r2SCAN meta-GGA predicts that Ca2Au5Ga4 [Fmmm] has a hyperbolic spectral bandwidth Δ(ħω) of 0.00 eV and a mean imaginary part of the interband dielectric function from 800 to 2500 nm of 51.

r2SCAN meta-GGA gives monoclinic hafnium vanadium gallium carbide (Hf4V2Ga3C3) [C2/c] a ħω_p of 2.32 eV, a Fermi velocity v_F (rms) of 2.82 ×10⁵ m/s, a product of resistivity and mean free path of 29.9 ×10⁻¹⁶ Ω m², a minimum plasma frequency of 1.52 eV, a max. plasma freq. of 2.65 eV and a ρλ along the most favorable axis of 25.0 ×10⁻¹⁶ Ω m².